Formula & Space group & Case & Functional & Remark & Result \\
\hline
ZnRbSb & F-43m & - & PBEsol & - & volume 30 Å³ per atom \\
AlGa3P2Sb2 & P3m1 & [11-20] axis strained uniaxially by +2% & PET-OMat-S (machine-learned potential) & without LO-TO splitting & highest zone-center phonon frequency 399 cm⁻¹ \\